DFT results

[r2SCAN] orthorhombic GaBNSb (Pmc2₁): ρ_calc = 5.210 g/cm3, average nearest-neighbor distance = 1.907 Å, unit cell dimension a = 3.229 Å, lattice parameter b = 8.729 Å, unit-cell edge length c = 4.891 Å, Sb-site bond length averaged over the 2 nearest neighbours = 2.622 Å
[r2SCAN] orthorhombic ZrNbV₂N₄ (Pmm2): ρ_calc = 7.167 g/cm3, average nearest-neighbor distance = 2.116 Å, unit cell dimension a = 2.942 Å, lattice parameter b = 5.363 Å, unit-cell edge length c = 5.023 Å, V-site bond length averaged over the 6 nearest neighbours = 2.108 Å
[r2SCAN] orthorhombic NbIn₃ (Fmmm): ρ_calc = 8.740 g/cm3, average nearest-neighbor distance = 2.955 Å, average distance from Nb to its 12 nearest neighbors = 3.096 Å
[r2SCAN+D3(BJ)] triclinic Sn₂PdTeS₄Se (P1): ρ_calc = 5.311 g/cm3, average nearest-neighbor distance = 2.483 Å, unit cell dimension a = 6.387 Å, lattice parameter b = 6.399 Å, unit-cell edge length c = 6.976 Å, Sn-site bond length averaged over the 6 nearest neighbours = 2.647 Å
[r2SCAN] MgBe2ZnSe4 (P-42m): ρ_calc = 4.253 g/cm3, average nearest-neighbor distance = 2.331 Å, unit cell dimension a = 5.435 Å, unit-cell edge length c = 5.599 Å, Be-site bond length averaged over the 4 nearest neighbours = 2.280 Å
[r2SCAN] cubic Cs₂RbSbF₆ (Fm3̄m): ρ_calc = 4.270 g/cm3, average nearest-neighbor distance = 2.488 Å, unit cell dimension a = 9.701 Å, Sb-site bond length averaged over the 6 nearest neighbours = 2.193 Å
[r2SCAN] PdF2-type MgF₂: ρ_calc = 3.479 g/cm3, average nearest-neighbor distance = 2.009 Å, unit cell dimension a = 4.918 Å, smallest separation between any magnesium atom and another atom = 2.009 Å [lab value: MgF2 (P42/mnm): density 3.18 g/cm³ (Irtran-1)]
[r2SCAN] chalcopyrite MgSnAs₂ (I4̄2d): ρ_calc = 4.396 g/cm3, average nearest-neighbor distance = 2.619 Å, unit cell dimension a = 6.092 Å, unit-cell edge length c = 11.92 Å, average distance from Mg to its 4 nearest neighbors = 2.620 Å
[r2SCAN] tetragonal MgSe (P4₂/mnm): ρ_calc = 3.129 g/cm3, average nearest-neighbor distance = 2.555 Å, unit cell dimension a = 7.165 Å, unit-cell edge length c = 4.270 Å, Mg-site bond length averaged over the 4 nearest neighbours = 2.574 Å [lab value: MgSe (rock salt, Fm-3m): density 4.21 g/cm³]
[r2SCAN] trigonal VMoN₂ (P3̄m1): ρ_calc = 7.829 g/cm3, average nearest-neighbor distance = 2.088 Å, unit cell dimension a = 2.801 Å, unit-cell edge length c = 5.460 Å, N-site bond length averaged over the 6 nearest neighbours = 2.117 Å
[PBEsol] TiAgCl6 (P-1): ρ_calc = 3.015 g/cm3, average nearest-neighbor distance = 2.335 Å, unit cell dimension a = 5.619 Å, lattice parameter b = 6.518 Å, unit-cell edge length c = 6.792 Å, mean first-shell distance ⟨R⟩ for the Cl site = 2.373 Å
[r2SCAN] CaHe2SnF6 (Fm-3m): ρ_calc = 3.109 g/cm3, average nearest-neighbor distance = 2.200 Å, unit cell dimension a = 8.434 Å, Sn-site bond length averaged over the 6 nearest neighbours = 1.969 Å